DFT results

At the r2SCAN level, CsKH2S2 in Pm (-1% biaxial strain in the (100) plane) shows a static εr of 8.2.